First-principles data

When BaLa₃Se₄ in Cmmm is calculated with r2SCAN+rVV10, the Ba 5d PDOS at EF (states/eV/Ba atom) is 0.43, the La 5d PDOS at EF (states/eV/La atom) is 0.80, the La 4f PDOS at EF (states/eV/La atom) is 0.19 and the Se 4p PDOS at EF (states/eV/Se atom) is 0.055. When Ni₂RhPt in P4/mmm is calculated with r2SCAN, the Ni 3d PDOS at EF (states/eV/Ni atom) is 1.32, the Rh 4d PDOS at EF (states/eV/Rh atom) is 0.71 and the Pt 5d PDOS at EF (states/eV/Pt atom) is 0.67.